Simulation summary

Crystal, Symmetry, Case, Theory, Remark, Result
HfAg2, P4/nmm, -, hybrid DFT (HSE06), doubtful, density of states within about 0.2 eV of the Fermi energy 0.222 states/eV per atom
Ca3Ag, Pm-3m, -, vdW-DF3-opt1, -, density of states within about 0.2 eV of the Fermi energy 0.955 states/eV per atom; ⟨v_F⟩ 2.906 10⁵ m/s
TaSi2, "Cmcm, orthorhombic", -, r2SCAN+SOC, -, density of states within about 0.2 eV of the Fermi energy 0.365 states/eV per atom
La2CoRh2Ni, "C2/m, monoclinic", -, r2SCAN+SOC, -, density of states within about 0.2 eV of the Fermi energy 0.723 states/eV per atom
CaAu2AgZn2, P-3m1, "-3% biaxial strain in the (0001) plane, other dimensions held", DFT (PBEsol), -, density of states within about 0.2 eV of the Fermi energy 0.334 states/eV per atom; energy relative to the unstrained structure 28.21 meV atom⁻¹; half-trace of the in-plane stress tensor (compression negative) -8.894 GPa
CdAg6Al, "P-6m2, hexagonal", -, DFT (LDA), -, density of states within about 0.2 eV of the Fermi energy 0.333 states/eV per atom
WV2S5Te, "Cm, monoclinic", cell parameters taken from WMo2S5Te, rVV10, -, density of states within about 0.2 eV of the Fermi energy 0.543 states/eV per atom; spin polarization ratio near the Fermi energy 8.36 %; maximum local spin moment 0.624 μB
ordered Sn0.5Ge2.5C, "R3m, rhombohedral", under biaxial strain of -0.75% in the (0001) plane, hybrid DFT (HSE06), -, density of states within about 0.2 eV of the Fermi energy 0.055 states/eV per atom; energy relative to the unstrained structure 1.321 meV atom⁻¹; half-trace of the in-plane stress tensor (compression negative) -1.573 GPa